PBEsol gives orthorhombic nickel monoboride (NiB) (Cmcm, #63) ([010] axis strained uniaxially by -3%) (remark: without LO-TO splitting) a maximum zone-center phonon frequency (no LO-TO splitting) of 802 cm^-1.
PBEsol gives tetragonal LaZr$_2$Zn (P4/mmm, #123) a formation energy of -0.04 eV atom⁻¹.
RPA@PBEsol predicts that TiMn2Ga (Fm-3m) (remark: doubtful: it includes the strain energy of another functional's geometry) has a formation energy of -0.29 eV atom⁻¹.
r²SCAN gives rhombohedral Ca$_2$LaTaSe$_6$ (R$\bar{3}$, #148) (remark: without LO-TO splitting) a maximum zone-center phonon frequency (no LO-TO splitting) of 237 cm^-1.
PBEsol predicts that In4GaPAs4 (R3m) (+1.5% biaxial strain in the (0001) plane) has a lowest q = 0 optical phonon frequency ν$_{opt}$ (minus sign if imaginary) of 32.98 cm^-1.
HSE12s+SOC gives orthorhombic Ti$_3$TaNb$_2$W$_3$Al$_3$ (Cmm2, #35) a volume of 16.3 A^3/atom.
r²SCAN gives triclinic TlTeS (P1, #1) (under biaxial strain of +0.75% in the (001) plane) a lattice parameter along the a axis of 4.627 Å, a b of 6.924 Å, a lattice parameter c of 6.970 Å, a density ρ of 6.267 g/cc, a mean nearest-neighbour distance of 2.673 Å and a minimum first-shell coordination distance d$_{min}$ of Te of 2.386 Å.
BLYP predicts that cubic ScRuNiAl (F$\bar{4}$3m, #216) (remark: without LO-TO splitting) has a maximum zone-center phonon frequency (no LO-TO splitting) of 270 cm^-1.
B3PW91 gives trigonal BaVAsO$_6$ (P312, #149) a calculated E$_g$ of 3.21 eV.
PBEsol gives rhombohedral SrAlGaB$_2$O$_7$ (R3, #146) (under biaxial strain of -3% in the (0001) plane) (remark: without LO-TO splitting) a maximum zone-center phonon frequency (no LO-TO splitting) of 1301 cm^-1.
AM05 gives tetragonal MgLa$_2$Zn$_3$Al$_4$ (P$\bar{4}$m2, #115) a volume of 20.3 A^3/atom.
LMBJ predicts that orthorhombic aluminum tetraoxycarbide (Al$_4$CO$_4$) (Cmc2$_1$, #36) ([010] axis strained uniaxially by +1%) has a calculated smallest direct gap of 5.836 eV.
SevenNet-0 (machine-learned potential) gives Ni3In2Bi (P6/mmm) a bulk modulus B$_0$ of 108 GPa.
rVV10 predicts that hexagonal CsScS$_2$ (P6$_3$/mmc, #194) (-4.5% [1$\bar{1}$00] uniaxial strain, lateral dimensions fixed) (remark: without LO-TO splitting) has a maximum zone-center phonon frequency (no LO-TO splitting) of 368 cm^-1.
r²SCAN predicts that MnRh2Al3 (P4/mmm) has a formation energy of -0.87 eV atom⁻¹.
rev-vdW-DF2 gives ZrTiS4Br4 (C2) a formation energy of -1.34 eV atom⁻¹.